Simulation summary

When the reaction O-H* + Ru(tmm)(CO)3 → O-Ru(CO)3(tmm·H)* (Ru(tmm)(CO)3 = tricarbonyl(trimethylenemethane)ruthenium) at a full inhibitor layer of (dimethylamino)dimethyl(octyl)silane (bound by SiMe2(nOct)(NMe2) + H* → SiC10H23* + C2H7N; 0.7 per nm²) on methylated amorphous SiO2 as a model for SiOCH, with 2.8 Si–CH3 nm⁻² and 1.4 OH nm⁻² (1.45 nm² cell, gas at 10 Pa) is calculated with transition-state theory on ωB97M-V//r²SCAN+rVV10 (remark: not checked against measurements; one patch of a glass that a learned potential made; the product can fall back, so it assumes a further step that takes 1 s; the slab may have a lower form; with estimated vibrations), the log10 of the net rate per site in s⁻¹ at 150 °C, ignoring competing reactions is -28.0, the log10 of the net rate per site in s⁻¹ at 250 °C, ignoring competing reactions is -25.3 and the log10 of the net rate per site in s⁻¹ at 350 °C, ignoring competing reactions is -23.5. We ran transition-state theory on rev-vdW-DF2//r²SCAN+rVV10 on the reaction benzotriazole → C6H4N3* + H* (by N-H scission) on amorphous HfO2 film surface with an areal OH density of 6.7/nm² (1.19 nm² cell, gas at 10 Pa) (remark: this method missed its lab check on sticking probabilities; one patch of a glass that a learned potential made; the product can fall back, so it assumes a further step that takes 1 s) and found that its log10 of the net rate per site in s⁻¹ at 150 °C, ignoring competing reactions is -1.7, its log10 of the net rate per site in s⁻¹ at 250 °C, ignoring competing reactions is -3.2, its log10 of the net rate per site in s⁻¹ at 350 °C, ignoring competing reactions is -5.1 and its log10 of the net rate per site in s⁻¹ at 450 °C, ignoring competing reactions is -6.5. We ran transition-state theory on optB88-vdW//r²SCAN+rVV10 on the reaction [C11H19O2]* + Hf(NMe2)4 → NMe2* + [C11H19O2]Hf(NMe2)3* (Hf(NMe2)4 = tetrakis(dimethylamido)hafnium) at a full inhibitor layer of 2,2,6,6-tetramethyl-3,5-heptanedione (enol) (bound by Hthd → C11H19O2* + ½ H2; 1.9 per nm²) on Ru(0001) (clean surface) (1.57 nm² cell, gas at 10 Pa) (remark: not checked against measurements; from a constrained structure, not a true saddle; the final products' energy is unknown; with estimated vibrations) and found that its log10 of the net rate per site in s⁻¹ at 150 °C, ignoring competing reactions is -38.4, its log10 of the net rate per site in s⁻¹ at 250 °C, ignoring competing reactions is -32.3 and its log10 of the net rate per site in s⁻¹ at 350 °C, ignoring competing reactions is -28.2. We ran transition-state theory on rev-vdW-DF2//r²SCAN+rVV10 on the reaction MoCl5 → MoCl4* + Cl* at a full inhibitor layer of pentanenitrile (bound by BuCN → C5H8N* + ½ H2; 2.7 per nm²) on W(110) (clean surface) (1.48 nm² cell, gas at 10 Pa) (remark: not checked against measurements; an unconfirmed saddle; the inhibitors move aside, over an unknown barrier; the product can fall back, so it assumes a further step that takes 1 s; with estimated vibrations) and found that its log10 of the net rate per site in s⁻¹ at 250 °C, ignoring competing reactions is 2.4, its log10 of the net rate per site in s⁻¹ at 400 °C, ignoring competing reactions is -1.1 and its log10 of the net rate per site in s⁻¹ at 550 °C, ignoring competing reactions is -3.4. We ran transition-state theory on optB88-vdW//r²SCAN+rVV10 on the reaction RuO4 → RuO4* (in which the surface's Si-N bond parts) at a full inhibitor layer of butanoic acid (bound by nPrCOOH + NH2* → C4H7O2* + NH3; 4.3 per nm²), less one molecule per cell, on amorphous Si3N4 with 4.3 NH2 and 4.3 NH per nm² (1.16 nm² cell, gas at 10 Pa) (remark: not checked against measurements; from a constrained structure, not a true saddle; its edge-sharing tetrahedra may be unusually reactive; one patch of a glass that a learned potential made; other bonds change too; the final products' energy is unknown; the slab has a lower form; with estimated vibrations) and found that its log10 of the net rate per site in s⁻¹ at 150 °C, ignoring competing reactions is -48.6, its log10 of the net rate per site in s⁻¹ at 250 °C, ignoring competing reactions is -39.2 and its log10 of the net rate per site in s⁻¹ at 350 °C, ignoring competing reactions is -32.7. When the reaction O-H* + MoOCl4 → O-MoOCl3* + HCl at a full inhibitor layer of acetic acid (bound by AcOH + OH* → C2H3O2* + H2O; 5.4 per nm²) on amorphous Al2O3 film surface with an areal OH density of 7.2/nm² (1.11 nm² cell, gas at 10 Pa) is calculated with transition-state theory on rev-vdW-DF2//r²SCAN+rVV10 (remark: not checked against measurements; one patch of a glass that a learned potential made; the reference layer relaxed to a lower form; the slab has a lower form; with estimated vibrations), the log10 of the net rate per site in s⁻¹ at 250 °C, ignoring competing reactions is -21.7, the log10 of the net rate per site in s⁻¹ at 400 °C, ignoring competing reactions is -17.0 and the log10 of the net rate per site in s⁻¹ at 550 °C, ignoring competing reactions is -13.9. When the reaction Ru(tmm)(CO)3 → C7H5O3Ru* + H* (by C-H scission; Ru(tmm)(CO)3 = tricarbonyl(trimethylenemethane)ruthenium) at a full inhibitor layer of acetylacetone (enol) (bound by Hacac → C5H7O2* + ½ H2; 3.3 per nm²), less one molecule per cell, on Mo(110) (clean surface) (1.54 nm² cell, gas at 10 Pa) is calculated with transition-state theory on rev-vdW-DF2//r²SCAN+rVV10 (remark: not checked against measurements; assumes that the H is carried off; with estimated vibrations), the log10 of the net rate per site in s⁻¹ at 150 °C, ignoring competing reactions is -4.6, the log10 of the net rate per site in s⁻¹ at 250 °C, ignoring competing reactions is -4.4 and the log10 of the net rate per site in s⁻¹ at 350 °C, ignoring competing reactions is -4.1. When the reaction Hf(NO3)4 → HfN4O12* (with its ring open) on bare Co(0001) (0.84 nm² cell, gas at 10 Pa) is calculated with transition-state theory on r²SCAN+rVV10 (remark: this method missed its lab check on sticking probabilities; a lower path may exist; a lower, reacted state exists), the log10 of the net rate per site in s⁻¹ at 150 °C, ignoring competing reactions is 4.1, the log10 of the net rate per site in s⁻¹ at 250 °C, ignoring competing reactions is 4.0, the log10 of the net rate per site in s⁻¹ at 350 °C, ignoring competing reactions is 4.0 and the log10 of the net rate per site in s⁻¹ at 450 °C, ignoring competing reactions is 4.0. We ran transition-state theory on r²SCAN+rVV10 on the reaction [C4H9S]* + WF6 → F* + [C4H9S]WF5 at a full inhibitor layer of butanethiol (bound by BuSH → C4H9S* + ½ H2; 5.6 per nm²), less one molecule per cell, on clean (100)-oriented TiN surface (1.78 nm² cell, gas at 10 Pa) (remark: not checked against measurements; an unconfirmed saddle; other bonds change too; the reference layer relaxed to a lower form; with estimated vibrations) and found that its log10 of the net rate per site in s⁻¹ at 250 °C, ignoring competing reactions is 2.1, its log10 of the net rate per site in s⁻¹ at 400 °C, ignoring competing reactions is 1.6 and its log10 of the net rate per site in s⁻¹ at 550 °C, ignoring competing reactions is 1.2.